First-principles data

With r2SCAN meta-GGA, we obtain for an O atom (of a hydroxyl; neighbours Zn at 1.96 Å (which has 5 O), Zn at 2.11 Å (5 O), In at 2.26 Å (5 O); H at 0.974 Å; 0.97 Å from the defect) at interstitial H (charge +1; as a hydroxyl; nearest metals Zn at 2.3 Å, Zn at 2.4 Å, In at 2.5 Å, Ga at 2.7 Å and Ga at 3.4 Å) in amorphous InGaZnO4 of low density (5.53 g/cm³) (remark: such values missed their lab check; a learned potential made the glass) a nuclear quadrupole coupling constant C_Q of ¹⁷O of -5.00 MHz and an asymmetry η$_Q$ of the quadrupole coupling tensor of 0.52.